At the DFT (r2SCAN) level, a (010) film of ScAu5 (about 8 Å thick, with Pt for the outermost Au) shows a density of electronic states g(E) within roughly 0.2 eV on either side of the Fermi level of 0.344 states/eV per atom.